{"formula": "antifluorite Mg2Ge", "sg": "Fm-3m", "xc": "AM05", "remark": "without LO-TO splitting", "highest zone-center phonon frequency [cm⁻¹]": 254}
{"formula": "spinel MnIn2O4", "case": "+1.5% (001) biaxial strain", "xc": "PET-OMat-S (machine-learned potential)", "lowest optical phonon at the zone centre (negative if imaginary) [cm⁻¹]": 76.25}